First-principles data

Formula, Symmetry, Theory, Result
KMgP, P4/nmm, r2SCAN+rVV10, volume per atom 24.6 A^3/atom
ScFeGe(10-10) surface, P-62m, r2SCAN, specific surface energy 1.73 J m-2